DFT results

Formula, Space group, System, Functional, Result
trigonal HfNSc(11-20) slab, P3m1, 4.8 Å film, r²SCAN, average nearest-neighbour interatomic distance 2.083 Å; slab thickness d between the centres of the outermost atoms 3.229 Å; minimum distance between any two atoms 1.997 Å
tetragonal AlNb₃Ru₄(110) slab, P4/mmm, 4.3 Å film, r²SCAN, mean density of states in a window of roughly ±0.2 eV centred on EF 0.799 states/eV per atom